{"formula": "thorium protactinium nitride ThPaN3", "sg": "Pnma", "xc": "DFT (r2SCAN)", "hole effective mass along the c axis [m_0]": 0.78, "a-axis hole effective mass [m_0]": 0.96, "b-axis hole mass mh,b [m_0]": 2.4}
{"formula": "cesium mercury indium fluoride CsHgInF6", "sg": "Imma", "xc": "DFT (r2SCAN)", "a-axis hole effective mass [m_0]": 1.2, "hole effective mass along the c axis [m_0]": 5.4, "b-axis hole mass mh,b [m_0]": 6.6}
{"formula": "potassium iron rhodium chloride KFeRhCl6", "sg": "P312", "xc": "r2SCAN+U+rVV10", "mh* (ab plane) [m_0]": 26, "hole effective mass along the c axis [m_0]": 43}
{"formula": "gadolinium terbium copper oxide GdTbCu2O4", "sg": "P-3m1", "xc": "DFT (r2SCAN)", "mh* (ab plane) [m_0]": 3.6, "hole effective mass along the c axis [m_0]": 12}
{"formula": "TiLuO3Br", "sg": "C2/m", "xc": "DFT (r2SCAN)", "hole eff. mass (3° from ab-plane normal) [m_0]": 1.6, "b-axis hole mass mh,b [m_0]": 2.2, "hole effective mass at 3° from the a axis [m_0]": 2.4}
{"formula": "Zn3OF4", "sg": "Cc", "xc": "DFT (r2SCAN)", "effective hole mass along a direction tilted 6° from the c axis [m_0]": 5.7, "valence-band hole effective mass at an angle of 6° to the reciprocal axis a* [m_0]": 33}
{"formula": "praseodymium molybdenum oxide Pr3MoO7", "sg": "P212121", "xc": "r2SCAN+U", "b-axis hole mass mh,b [m_0]": 3.0, "a-axis hole effective mass [m_0]": 16}
{"formula": "francium yttrium sulfide FrYS2", "sg": "R-3m", "xc": "r2SCAN+rVV10", "mh* (ab plane) [m_0]": 1.2, "hole effective mass along the c axis [m_0]": 1.3}
{"formula": "rubidium americium bromide Rb2AmBr6", "sg": "C2/m", "xc": "r2SCAN+rVV10", "hole eff. mass (5° from [101]) [m_0]": 0.95, "effective hole mass along a direction tilted 29° from the c axis [m_0]": 2.9, "b-axis hole mass mh,b [m_0]": 5.4}
{"formula": "barium lutetium silver selenide BaLuAgSe3", "sg": "Cmcm", "xc": "r2SCAN+rVV10", "a-axis hole effective mass [m_0]": 0.35, "hole effective mass along the c axis [m_0]": 0.90, "b-axis hole mass mh,b [m_0]": 1.2}
{"formula": "LaYCr2O8", "sg": "I-4m2", "xc": "r2SCAN+U", "hole effective mass along the c axis [m_0]": 2.0}
{"formula": "PtSrSeO6", "sg": "P312", "xc": "DFT (r2SCAN)", "mh* (ab plane) [m_0]": 9.6, "hole effective mass along the c axis [m_0]": 5.1}
{"formula": "CuSrTeF", "sg": "P4/nmm", "xc": "DFT (r2SCAN)", "mh* (ab plane) [m_0]": 0.50}
{"formula": "Ca3Mn2N4", "sg": "Pnna", "xc": "DFT (r2SCAN)", "b-axis hole mass mh,b [m_0]": 1.2, "hole effective mass along the c axis [m_0]": 1.5, "a-axis hole effective mass [m_0]": 2.3}
{"formula": "V3OF11", "sg": "P1", "xc": "r2SCAN+U+rVV10", "hole eff. mass (20° from [01−1]) [m_0]": 44}
{"formula": "francium mercury chloride Fr3Hg2Cl7", "sg": "I4/mmm", "xc": "r2SCAN+rVV10", "mh* (ab plane) [m_0]": 0.50}
{"formula": "Cu2BeSnSe4", "sg": "I-4", "xc": "DFT (r2SCAN)", "mh* (ab plane) [m_0]": 0.86, "hole effective mass along the c axis [m_0]": 0.76}
{"formula": "CuAlO(AsO4)", "sg": "P21/c", "xc": "DFT (r2SCAN)", "hole effective mass along the c axis [m_0]": 6.0, "b-axis hole mass mh,b [m_0]": 46}
{"formula": "BaAgSeF", "sg": "P4/nmm", "xc": "DFT (r2SCAN)", "mh* (ab plane) [m_0]": 0.64}
{"formula": "C19H12BrN", "sg": "P-1", "xc": "r2SCAN+rVV10", "a-axis hole effective mass [m_0]": 2.4, "mh* (3° from b) [m_0]": 20}
{"formula": "barium iron selenide BaFe2Se3", "sg": "Pm", "xc": "r2SCAN+rVV10", "a-axis hole effective mass [m_0]": 0.46, "b-axis hole mass mh,b [m_0]": 22, "effective mass of holes along c* [m_0]": 23}
{"formula": "Sr2NiIrO6", "sg": "P21/c", "xc": "r2SCAN+U", "effective mass of holes along c* [m_0]": 3.2, "b-axis hole mass mh,b [m_0]": 9.2, "a-axis hole effective mass [m_0]": 13}
{"formula": "sodium promethium bismuth selenide Na3Pm2BiSe6", "sg": "C2/m", "xc": "r2SCAN+rVV10", "hole effective mass at 12° from the a axis [m_0]": 1.0, "b-axis hole mass mh,b [m_0]": 1.4, "hole eff. mass (12° from ab-plane normal) [m_0]": 4.3}
{"formula": "lead iron chloride PbFeCl5", "sg": "C2/c", "xc": "r2SCAN+U+rVV10", "hole effective mass along the c axis [m_0]": 0.23, "mh* normal to the bc plane [m_0]": 4.2, "b-axis hole mass mh,b [m_0]": 18}
{"formula": "MnIn2CrO6", "sg": "P1", "xc": "r2SCAN+U", "hole effective mass at 3° from the normal to the ac plane [m_0]": 1.7, "effective hole mass along a direction tilted 5° from the c axis [m_0]": 4.3, "hole effective mass at 5° from the a axis [m_0]": 22}
{"formula": "cesium tin bromide Cs4SnBr6", "sg": "R-3c", "xc": "r2SCAN+rVV10", "mh* (ab plane) [m_0]": 5.6, "hole effective mass along the c axis [m_0]": 8.7}
{"formula": "rubidium indium neptunium bromide Rb2InNpBr6", "sg": "P21/c", "xc": "r2SCAN+rVV10", "hole effective mass at 2° from the a axis [m_0]": 2.7, "b-axis hole mass mh,b [m_0]": 3.0, "hole eff. mass (2° from ab-plane normal) [m_0]": 8.8}
{"formula": "Sn2SCl2", "sg": "P21/m", "xc": "r2SCAN+rVV10", "hole eff. mass (14° from ab-plane normal) [m_0]": 1.8, "b-axis hole mass mh,b [m_0]": 3.9, "hole effective mass at 14° from the a axis [m_0]": 8.2}
{"formula": "ZnSbBO5", "sg": "C2/c", "xc": "DFT (r2SCAN)", "valence-band hole effective mass at an angle of 6° to the reciprocal axis a* [m_0]": 1.4, "b-axis hole mass mh,b [m_0]": 2.3, "effective hole mass along a direction tilted 6° from the c axis [m_0]": 5.7}
{"formula": "Ba3SiAs4", "sg": "Pnma", "xc": "r2SCAN+rVV10", "hole effective mass along the c axis [m_0]": 1.2, "b-axis hole mass mh,b [m_0]": 1.4, "a-axis hole effective mass [m_0]": 3.0}
{"formula": "Li4Y3VO8", "sg": "C2", "xc": "r2SCAN+U", "a-axis hole effective mass [m_0]": 21, "b-axis hole mass mh,b [m_0]": 24, "hole effective mass along the c axis [m_0]": 41}
{"formula": "RbPbAsCl6", "sg": "P312", "xc": "r2SCAN+rVV10", "mh* (ab plane) [m_0]": 7.0, "hole effective mass along the c axis [m_0]": 3.5}